reaction Mo(N(CH3)2)4* → Mo(N(CH3)2)3* + N(CH3)2* on Si-terminated tetragonal MoSi2(112) precovered with 4.8 H per nm², 1.65 nm² cell by rev-vdW-DF2 (remark: the saddle has no imaginary mode on a rigid slab; the surface itself rearranges) → TS Mo···N distance (bond cleavage) 4.01 Å, net QTAIM charge on the adsorbate in the transition state -0.63 e, zero-point energy contribution to the forward activation barrier -0.07 eV